- reaction [Pd(H2O)4]²⁺(aq) + I⁻(aq) ⇌ [PdI(H2O)3]⁺(aq) + H2O: r2SCAN-D4/SMD//B3LYP-D4 with 12 explicit outer waters (remark: the same calculation in ωB97M-V/SMD missed its lab check; the method's mean absolute error on like measurements is 2.9 log units; a structure keeps a stray imaginary mode) log10 of the stability constant at 25 °C 8.5
- complexation reaction [Co(C2O4)(H2O)4]⁺ + C2O4²⁻ → [Co(C2O4)2(H2O)2]⁻ + 2 H2O in water, ligand, in any protonation state: oxalate: PBE0-D3(BJ)/SMD//B3LYP-D4 with no outer waters (remark: the same calculation in ωB97M-V/SMD missed its lab check; the method's mean absolute error on like measurements is 10.0 log units) log10 of the stability constant at 25 °C 23.2